Computed values

| formula | space group | system | method | calculated electronic band gap [eV] | experiment |
|---|---|---|---|---|---|
| GeTe | Pmn21 | - | r2SCAN+rVV10 | 0.42 | GeTe (R3m): optical gap = 0.8 eV (crystalline, approximate absorption edge, probably Burstein-shifted above the true gap) |
| HfZrMo2Si2 | Cm | - | optB88-vdW | 0.00 | - |
| Ti₂CSi | P6₃/mmc | biaxially strained by +0.5% in the (0001) plane | SCAN | 0.00 | - |
| CaMgPd₂Ge₂ | P3̄m1 | - | hybrid DFT (HSE06) | 0.00 | - |